Simulation summary

Crystal; Theory; Remark; Site-to-site standard deviation of the H incorporation energy into the vacancy from H₂ gas, per H, q = 0 (empty) and q = +1 (filled), E_F at the CBM [eV]; Site-to-site standard deviation of the H incorporation energy into the vacancy from H₂ gas, per H, q = +2 (empty) and q = +1 (filled), E_F at the CBM [eV]
O-site H (H_O) in a low-density amorphous InGaZnO₄ model (5.53 g/cm³); DD-PBE0; "a learned potential made the glass; not checked against measurements"; 0.42; 0.44